According to HSE06 hybrid DFT, trigonal CaCu2S2 [P-3m1] has a computed minimum direct band gap of 2.48 eV.
According to r2SCAN with spin-orbit coupling, ΔSCF scaled to measurement, hexagonal BaMgSiO4 [P63] has a Pb²⁺ A-band absorption energy of 4.96 eV.
According to Quantum ESPRESSO (PBE, equivalent core), the Si(NH)–O–Si dimer capped with NC on the left and H on the right (+1.5% strain) has an O 1s BE shift of -0.58 eV and a ΔEB(Si 2p) of the right atom of 1.13 eV.
At the r2SCAN meta-GGA level, the (010) surface of orthorhombic YSnGe [Cmcm] shows a specific surface energy of 0.99 J/m2.
At the vdW-DF-cx level, Li2PdCl6 [P-31m] shows a mean atomic volume of 21.8 Å^3/atom.
According to r2SCAN+rVV10, orthorhombic Be9Te6Se2Br2 [Pmm2] has a mean atomic volume of 21.6 Å^3/atom.
According to our DFT code (PBEsol), HfO2: monoclinic HfO2 with 3 H added, in charge state +1, structure 31de1d has an E_rel (start = 0) of -0.76 eV.
At the r2SCAN+rVV10 level, CaAl2S4 [Fd-3m] shows an E_form of -1.45 eV atom⁻¹.
At the r2SCAN+rVV10 level, rhombohedral ordered Rb0.5Na0.5Li2Sb [R-3m] shows a density ρ of 3.27 g cm⁻³, an E_hull (compound itself excluded from the hull) of 36 meV per atom and an atomisation energy per atom of 2.41 eV atom⁻¹.
At the GGA-PBE level, cubic LiSe [Fm-3m] shows a density ρ of 3.89 g cm⁻³, an E_hull (compound itself excluded from the hull) of 357 meV per atom, an atomisation energy per atom of 2.71 eV atom⁻¹ and a density of states at the Fermi level of 0.87 per eV per atom.
According to r2SCAN meta-GGA, tetragonal NaHf4Ru3Au2 [P4/mmm] has an E_form of -0.66 eV atom⁻¹.
At the r2SCAN meta-GGA level, La2O2ICl [P4mm] shows an E_form of -3.27 eV atom⁻¹.